{"compound": "interstitial Cr inside the layer in free-standing monolayer 2H-MoS2", "method": "r²SCAN+rVV10", "preferred charge state when the Fermi level lies at the middle of the band gap [e]": 0.00}
{"compound": "Mg_Sn in free-standing monolayer 1T-SnSe2", "method": "r²SCAN+rVV10", "remark": "a further charge may be stable", "preferred charge state when the Fermi level lies at the middle of the band gap [e]": 0.00}
{"compound": "In on Se's site in free-standing monolayer 2H-MoSe2", "method": "DFT-HSE06", "preferred charge state when the Fermi level lies at the middle of the band gap [e]": 0.00, "maximum stable defect charge q_max [e]": 1, "lower end of the range of stable charges [e]": -1}
{"compound": "P on As's site in free-standing monolayer arsenene (buckled honeycomb)", "method": "r²SCAN+rVV10", "preferred charge state when the Fermi level lies at the middle of the band gap [e]": 0.00}
{"compound": "fluorine on the nitrogen site in freestanding monolayer h-BN", "method": "DFT-HSE06", "preferred charge state when the Fermi level lies at the middle of the band gap [e]": 0.00, "maximum stable defect charge q_max [e]": 0.00, "lower end of the range of stable charges [e]": -1}
{"compound": "2H-WS2 (monolayer, free-standing), defect: adjacent V_W + V_S", "method": "dielectric-dependent range-separated hybrid r²SCAN", "preferred charge state when the Fermi level lies at the middle of the band gap [e]": 0.00, "maximum stable defect charge q_max [e]": 1, "lower end of the range of stable charges [e]": -2}
{"compound": "oxygen-doped penta-PdS2 monolayer, oxygen on the sulfur site, free-standing", "method": "r²SCAN+rVV10", "preferred charge state when the Fermi level lies at the middle of the band gap [e]": 0.00}
{"compound": "N_Se substitutional impurity in unsupported Janus monolayer WSSe with 2H structure", "method": "rev-vdW-DF2", "preferred charge state when the Fermi level lies at the middle of the band gap [e]": -1}
{"compound": "single Ru atom adsorbed on a suspended 2H-MoTe2 monolayer", "method": "DFT-HSE06", "preferred charge state when the Fermi level lies at the middle of the band gap [e]": 0.00, "maximum stable defect charge q_max [e]": 1, "lower end of the range of stable charges [e]": -1}
{"compound": "an adatom of O on free-standing monolayer PdSe2 (pentagonal)", "method": "dielectric-dependent range-separated hybrid r²SCAN", "remark": "a charge is only barely stable", "preferred charge state when the Fermi level lies at the middle of the band gap [e]": 0.00, "maximum stable defect charge q_max [e]": 0.00, "lower end of the range of stable charges [e]": -1}
{"compound": "Se-site vacancy in a freestanding two-dimensional GaSe monolayer", "method": "DFT-HSE06", "remark": "a charge is only barely stable", "preferred charge state when the Fermi level lies at the middle of the band gap [e]": 0.00, "maximum stable defect charge q_max [e]": 2, "lower end of the range of stable charges [e]": -1}
{"compound": "substitutional defect Bi_Se in an unsupported 2H-WSe2 sheet one monolayer thick", "method": "dielectric-dependent range-separated hybrid r²SCAN", "preferred charge state when the Fermi level lies at the middle of the band gap [e]": -1, "maximum stable defect charge q_max [e]": 1, "lower end of the range of stable charges [e]": -1}